Simulation summary

Crystal & Symmetry & Case & Functional & Remark & Result \\
\hline
cubic trilithium bismuthide & - & - & r2SCAN meta-GGA & - & wavenumber of the lowest-lying optical phonon at the Brillouin zone centre (negative if imaginary) 155.3 cm-1 \\
tetragonal ZnAuLa2 & P4/mmm & +0.8% biaxial strain in the (001) plane & DFT (PBE) & - & unit-cell edge length a 3.825 angstrom; unit cell dimension c 7.409 angstrom; volumetric mass density 8.277 g/cc; average nearest-neighbor distance ⟨d_NN⟩ 3.277 angstrom; distance from zinc to the closest atom in its first coordination shell 3.276 angstrom; d_max from Zn to its first coordination shell 3.276 angstrom \\
trigonal AlCu2ScO4 & P-3m1 & - & r2SCAN meta-GGA & - & formation enthalpy -2.37 eV/atom \\
Sr2ZrCP4 & C2/m & - & DFT (PBE) & - & formation enthalpy -0.11 eV/atom \\
monoclinic MoW7 & C2/m & -1.6% uniaxial strain along [010] & GFN1-xTB (tight binding) & - & atomic volume 17.1 A^3/atom \\
hexagonal Co6MoNb & P-6m2 & - & DFT (PBEsol) & doubtful & spin polarization P close to the Fermi level 10.57 % \\
BiSb3Se4Te2 & - & freestanding sheet, +0.8% biaxial strain in its plane & HSE06@PBE & - & calculated lowest direct band-gap energy E_dir 1.519 eV \\
Pb7S4Se3 & R-3m & R-3m order with 43% unlike pairs & AM05 & - & formation enthalpy -0.52 eV/atom \\